Calculated properties

Ce3AgSiS7 (P63) was studied in r²SCAN shifted to the HSE06 gap, where its n(0) equals 2.37, its electronic part of the relative permittivity (εel) equals 5.64, its RI at 589 nm equals 2.47, its optical anisotropy Δn in the long-wavelength limit equals 0.025, its double refraction for 589 nm light equals 0.029 and its νd equals 18.

Within DFT (r2SCAN), Ba₃MgTaNbO₉ (P3m1, #156) is found to have a pressure derivative of the band gap of 8.5 meV/GPa, a calculated ∂Eg/∂(ln V) of -1.22 eV and a bulk modulus (K) of 144 GPa.